[HSE06] monoclinic HfO2, N in an interstitial position, overall spin moment 0 μB when the defect charge is +1, 1 μB when it is 0, metastable arrangement when it is +1 (remark: a lower electronic state was found; one vibration describes it poorly; from an extrapolated curve; such values missed their lab check): Huang–Rhys factor in charge state 0, starting from the geometry of charge state +1 = 150
[HSE06 on r²SCAN geometries] low-density a-InGaZnO4 model with ρ = 4.75 g·cm⁻³, In atom (neighbours O at 2.00, 2.04, 2.06 and 2.32 Å; nearest metal Zn at 2.96 Å; 2.68 Å from the defect) at an O vacancy (charge +2; the missing O was bonded to 2 In and 1 Zn; nearest metals In at 2.5 Å, Zn at 2.6 Å, In at 2.7 Å, Ga at 3.3 Å and Ga at 3.6 Å) (remark: such values missed their lab check, which had only other elements; a learned potential made the glass; the structure isn't a minimum in HSE06; includes a lasting rearrangement of the glass): ¹¹⁵In quadrupolar coupling constant C_Q = 495 MHz, electric-field-gradient (EFG) asymmetry η = 0.69
[ωB97M-V/C-PCM//B3LYP-D4] aqueous cleavage of the Sn-O bond of Sn(OH)3-OSn(OH)3 (a cluster model of SnO2) by oxalic acid, 3 additional explicit water molecules, 1 M etchant, pathway in which the metal first binds the incoming group (remark: this method missed its lab check; includes the metal's uptake of water; the metal may hold too few waters; forms with a further bridge, which can be much lower, were left out): free-energy change from the separated reactants to the third intermediate at 25 °C (scissile bond intact, incoming non-water group coordinated to the metal) = -152.8 kJ/mol, Gibbs free energy of the product complex relative to the separated reactants at 25 °C = -106.3 kJ/mol
[r²SCAN+rVV10] ZrO2:Sc (Pca2₁, 6.25% cation-site substitution, 1.56% of O sites vacant for charge balance), (111)-oriented film at +1% epitaxial strain, biaxial, one Zr30Sc2O63 special quasirandom structure, uniform switching in which polar layers become spacers and vice versa (remark: not checked against measurements): transition-state energy for polarization switching, relative to the initial polar state = 28.9 meV per formula unit, total energy change on polarization reversal with the dopant configuration frozen = 9.3 meV per formula unit, Ps = ΔP/2 along the c axis = 46.6 μC/cm², out-of-plane spontaneous polarisation = 26.8 μC/cm²
[r²SCAN ΔSCF] monoclinic HfO2(010) between W(110) electrodes with 5.6 more O per nm², mean line of the regular W atoms inside the electrode in a stack (remark: one small model of the interface): W 4f7/2 core-level binding energy referenced to EF and calibrated against one experimental peak = 31.09 eV
[PBEsol ΔSCF on r²SCAN+rVV10 geometries] OH-terminated amorphous SiO2 (4.1 OH nm⁻²), N atom (in C12H34N4Zr; bonded to H, 2 C and Zr) of reacted Zr(NEtMe)4 (turned into C12H34N4Zr (with H2 from the slab, on O)), surface coverage 0.69 nm⁻² (remark: its lab check passed, but had no case like this; one small patch, and a learned potential made the glass; the surface is metastable, as it has a lower form; other products may be lower): BE(N 1s) relative to E_vac of the surface prior to adsorption (single-line experimental calibration) = 406.03 eV
[HSE06 on r²SCAN+rVV10 geometries] antipolar orthorhombic (Pbca) Hf0.5Zr0.5O2 with Fe on 12.5% of the cation sites and compensating vacancies on 3.12% of the O sites, stress-free, one quasi-random Hf14Zr14Fe4O62 cell (remark: not checked against measurements): top of the occupied states relative to that of the polar Pca2_1 phase, anion-aligned = -0.22 eV, anion-aligned conduction band edge, with the polar Pca21 phase's conduction band edge as zero = 0.03 eV
[ωB97M-V/C-PCM//B3LYP-D4] oxidation of the Si–Ge bond in SiH2(GeH3)-GeH3 (a cluster model of SiGe) by aqueous H2O2 in the presence of HCl, one-step oxidation mechanism, with 3 additional explicit waters, etchant as a preformed complex at 1 M (remark: this method missed its lab check; the change with temperature is unreliable; ωB97M-V's barriers for Ge and SiGe are far above those from measured etch rates): per-bond log10 TST rate (rate in s⁻¹) for 1 M preassociated etchant at T = 80 °C = -9.2
[ωB97M-V//ωB97X-D3(BJ)] gaseous SbH2I, name: dihydridoiodoantimony (remark: not checked against measurements): ionisation energy (vertical) = 9.15 eV, adiabatic ionization energy (AIE) = 9.10 eV, adiabatic electron affinity Eea = 1.36 eV
[r²SCAN+rVV10] heterobilayer with BN on top of polar CuInP2Se6, √7×√7/1×1 supercell, twist angle 19°, polar layer strained to match, its polarization pointing away from BN, which is on its Cu-free side (remark: not checked against measurements): valence band maximum relative to the vacuum above (at K in the supercell's folded zone) = -6.032 eV, share of the VBM partial charge density in layer 1 from the bottom = 100 %, share of the VBM partial charge density in layer 2 from the bottom = 0.00 %, conduction band minimum at the supercell Γ point relative to the vacuum level above = -4.891 eV, contribution of layer 1 from the bottom to the conduction band minimum = 100 %, contribution of layer 2 from the bottom to the conduction band minimum = 0.00 %
[r2SCAN] a-InGaO (In:Ga = 1:5), O atom (bonded to 1 In and 2 Ga; 2.54 Å from the defect) at interstitial H (charge -1; as H on metal; nearest metals Ga at 1.6 Å, In at 2.5 Å, Ga at 3.0 Å, Ga at 3.2 Å and Ga at 3.5 Å) (remark: not checked against measurements; a learned potential made the glass; usually not the lowest form at this charge; without the cell's charged background, about 0.2 eV higher per unit of positive charge; with the core hole its sign may differ): O 1s XPS binding energy shift (initial-state approximation) referenced to the mean of all O sites in the defect-free film = -0.16 eV, ΔEB(O 1s, initial state) with respect to the same site in the defect-free cell = -0.07 eV
[r²SCAN + T-matrix and Boltzmann transport] 3C-CSi, H-on-C substitution, 1E20 defects/cm3 of charge +1, H shifted off its lattice site (interstitial-like, adjacent vacancy), phonon scattering by carriers not included (remark: this method missed its lab check on dopants that give free carriers; the defect's scattering is probably a little low; may not be converged in the phonon mesh): lattice thermal conductivity κL at 200 K = 246 W/m-K, lattice thermal conductivity κL at 400 K = 152 W/m-K, lattice thermal conductivity κL at 600 K = 112 W/m-K
[HSE06 (relaxed in HSE06) + transition-state theory with r²SCAN prefactors] O-vacancy defect in a-In-Ga-Zn-O of metal composition In:Ga:Zn = 1:3:2 (atomic), sample #5, 168 atoms (remark: a learned potential made the glass; not checked against measurements): lg(D / cm² s⁻¹) at 100 °C for q = +2 = -22.8, lg(D / cm² s⁻¹) at 200 °C for q = +2 = -18.1, lg(D / cm² s⁻¹) at 300 °C for q = +2 = -15.0, lg(D / cm² s⁻¹) at 400 °C for q = +2 = -12.9
[PBEsol] theta-NTa, interstitial B diffusion, path: the lowest for long-range travel within one plane (remark: a rival form or path lies close; not checked against measurements): volume of migration, defined as +∂Em/∂p = -2.5 Å³, slope of migration energy vs. tensile biaxial strain in the (001) plane = 119 meV/%, min. dE_m/dε over orientations (uniaxial stress ∥ [100], tensile ε > 0) = -55 meV/%, (∂Em/∂ε)_max over orientations, uniaxial stress along [100], tension positive = 225 meV/%
[HSE06 on r²SCAN geometries] a-InZnO (In:Zn = 2:1), Zn atom (bonded to 5 O at 1.98 to 2.17 Å), quenched structure 1, no defects (remark: such values missed their lab check; a learned potential made the glass): ⁶⁷Zn NMR quadrupolar coupling parameter C_Q = 26.0 MHz
[transition-state theory on optB88-vdW//r²SCAN+rVV10] amorphous Al2O3 surface with an OH density of 7.2 nm⁻², Mo(CO)6 adsorbed on a full inhibitor layer of acetic acid (bound by AcOH + OH* → C2H3O2* + H2O; 5.4 per nm²), 1.11 nm² supercell (remark: not checked against measurements; one patch of a glass that a learned potential made; the reference layer relaxed to a lower form; the slab has a lower form; with estimated vibrations): Arrhenius E_des for intact molecular desorption at 250 °C = 0.58 eV, common logarithm of k_des in s⁻¹ for the molecularly adsorbed species leaving intact at 150 °C = 9.5, common logarithm of k_des in s⁻¹ for the molecularly adsorbed species leaving intact at 250 °C = 10.8, common logarithm of k_des in s⁻¹ for the molecularly adsorbed species leaving intact at 350 °C = 11.7
[RPBE + harmonic transition-state theory on rescaled rev-vdW-DF2 geometries and vibrations] inward hopping of O at the Cu (110) facet, oxygen at 1.8 atoms per nm², moving from its lowest energy minimum at depths up to 2.15 Å to its lowest at depths of 2.15 to 4.3 Å: log10 of the rate coefficient in 1/s at 200 °C = 6.2, log10 of the rate coefficient in 1/s at 300 °C = 7.4, log10 of the rate coefficient in 1/s at 400 °C = 8.2
[PBE0-D3(BJ)//ωB97X-D3(BJ)] gas-phase ion-pair formation e⁻ + MoO(OMe) → Mo(OMe)⁺ + O⁻ + e⁻ (remark: not checked against measurements): thermodynamic energy threshold E_thr at 0 K = 12.30 eV
[r²SCAN+rVV10 + harmonic transition-state theory on rescaled rev-vdW-DF2 geometries and vibrations] outward diffusion of B at the Rh(111) surface, 1.8 B atoms/nm², from its most stable site 2.15 to 4.3 Å deep to that up to 2.15 Å deep (remark: not checked against measurements; the slab may have a lower magnetic state): log10 of the rate coefficient in 1/s at 200 °C = -15.4, log10 of the rate coefficient in 1/s at 300 °C = -10.4, log10 of the rate coefficient in 1/s at 400 °C = -6.9
[r²SCAN with HSE06 band edges] rutile SnO2 [P42/mnm], Ga on Sn's site, with the pure elements as reservoirs (remark: not checked against measurements): formation energy for EF in the middle of the band gap = 1.55 eV, most stable charge state with the Fermi level at midgap = -1 e
[transition-state theory on r²SCAN+rVV10] bare (110) face of tungsten, bis(cyclopentadienyl)dihydridomolybdenum adsorbed on a full inhibitor layer of butanethiol (bound by BuSH → C4H9* + S* + ½ H2; 2.7 per nm²), 1.48 nm² supercell (remark: not checked against measurements; with estimated vibrations): Arrhenius E_des for intact molecular desorption at 250 °C = 0.62 eV, log10 of the desorption prefactor of the molecularly adsorbed species in s⁻¹ at 250 °C = 17.0, common logarithm of k_des in s⁻¹ for the molecularly adsorbed species leaving intact at 150 °C = 9.7, common logarithm of k_des in s⁻¹ for the molecularly adsorbed species leaving intact at 250 °C = 11.1, common logarithm of k_des in s⁻¹ for the molecularly adsorbed species leaving intact at 350 °C = 12.0
[r²SCAN ΔSCF] wurtzite ZnO [P63mc], Li on Zn's site next to Sn on Zn's site, charge +1, atom: Sn with 5 O at 1.97 to 2.15 Å, part of the defect (remark: such values missed their lab check, which had only other elements): ΔEB(Sn 3d) relative to Sn_Zn (q = +2) = -0.99 eV, Sn 3d initial-state CLS vs. Sn_Zn (q = +2) = -1.08 eV, final-state relaxation contribution to the Sn 3d BE shift (reference: Sn on the Zn sublattice at charge +2) = 0.09 eV
[transition-state theory on optB88-vdW//r²SCAN+rVV10] bare (110) face of molybdenum, reaction Ru(EtCp)(NC4H4) → C11H12NRu* + H* (by C-H scission; Ru(EtCp)(NC4H4) = (ethylcyclopentadienyl)(pyrrolyl)ruthenium), surface cell area 1.12 nm², p = 10 Pa (remark: r2SCAN+rVV10 missed its lab check on sticking probabilities; with estimated vibrations): log10 of the reverse rate constant in s⁻¹ at 250 °C = 0.1, decadic logarithm of the reaction probability per incident molecule at 250 °C = 0.0
[optB88-vdW//rev-vdW-DF2] SiHCH3* → CH3* + SiH* on Ru/Si-terminated RuSi(110) with the CsCl structure (remark: not checked against measurements): ΔE of reaction with adsorbates at infinite separation = 0.82 eV
[harmonic transition-state theory on rev-vdW-DF2] dissociation of adsorbed cyclo[C(CH2CH3)CH2CH2CH2CH2] into cyclo[C(CH2CH3)CH2CH2CH2CH]* and H* on Al/Co-terminated CoAl(110) (remark: this method missed its lab check on barriers; no saddle, as the path falls straight to the products): log10 kf(200 °C) in s⁻¹ = 13.0, log10 kf(300 °C) in s⁻¹ = 13.1, log10 kf(400 °C) in s⁻¹ = 13.1, log10 of the reverse rate coefficient in s⁻¹ per surface site at 300 °C, for unit coverages of the reacting species = 3.5
[one-shot HSE06 on r²SCAN+rVV10 orbitals and geometries] isolated slab with 6 metal-atom layers built from bulk P42/nmc ZrO2 in the (001) orientation, O exchanged for NH on both surfaces at 2 per 26 Å² each, indexed to lattice parameters 3.6, 3.6 and 5.2 Å (remark: not checked against measurements; sensitive to the arrangement of H; the k-mesh can miss a band edge): electron affinity measured from the bulk EC to the mean of the two surface vacuum levels = 1.08 eV
[HSE06 on r²SCAN+rVV10 geometries] rock salt-type Al0.67Sc0.33N:Y (4.17% of cations), no applied stress, one SQS realization with cell contents Al30Sc16Y2N48 (remark: the same calculation in r2SCAN+rVV10 missed its lab check): total energy difference with respect to the wurtzite phase = 140.3 meV per formula unit
[PBE0-D3(BJ)//ωB97X-D3(BJ)] gas-phase ion-pair formation e⁻ + NMe → N⁺ + CH3⁻ + e⁻ (remark: not checked against measurements): thermodynamic energy threshold E_thr at 0 K = 18.10 eV
[scalar-relativistic ωB97M-V] an isolated pair of neutral F and Hf atoms, lowest electronic state found, relative to the separate atoms (remark: not checked against measurements; lacks spin-orbit coupling, which matters here): two-body interaction energy at 1.4 Å separation = 0.434 eV, two-body interaction energy at 1.5 Å separation = -3.222 eV, two-body interaction energy at 1.6 Å separation = -5.318 eV
[ωB97M-V//ωB97X-D3(BJ)] gaseous MoOCl(OEt), name: chloro(ethoxo)oxomolybdenum: Mo 4d AO contribution to the excess-electron MO (optimized anion) = 70 %, Mo 5s AO contribution to the excess-electron MO (optimized anion) = 24 %, root-mean-square radius of the excess electron's orbital at the optimized anion geometry = 1.6 Å
[HSE06 (partly with r²SCAN force constants) + T-matrix and Boltzmann transport] Si, F on a lattice site, q = 0, S = 1/2, F displaced from the lattice site, akin to an interstitial–vacancy complex, defect density 1e20 cm⁻³ (remark: the same calculation in r2SCAN missed its lab check; leaves out scattering by the defect's spin or reorientation; rough, as its spin state depends on the k-points; rough, as an atom is too loosely held to be harmonic): mean defect scattering rate of 1 THz phonons = 0.93 ns⁻¹, mean defect scattering rate of 1.5 THz phonons = 10 ns⁻¹, mean defect scattering rate of 2 THz phonons = 280 ns⁻¹, mean defect scattering rate of 3 THz phonons = 140 ns⁻¹, mean defect scattering rate of 4 THz phonons = 160 ns⁻¹, mean defect scattering rate of 6 THz phonons = 190 ns⁻¹
[scalar-relativistic CCSD(T)] isolated neutral F–Ti atom pair, lowest electronic state found, relative to the separated-atom limit (remark: not checked against measurements): two-body interaction energy at 0.125 Å separation = 9890.9 eV, two-body interaction energy at 0.15 Å separation = 7226.1 eV, two-body interaction energy at 0.2 Å separation = 4167.6 eV, two-body interaction energy at 0.25 Å separation = 2593.6 eV, two-body interaction energy at 0.3 Å separation = 1723.3 eV, two-body interaction energy at 0.35 Å separation = 1210.8 eV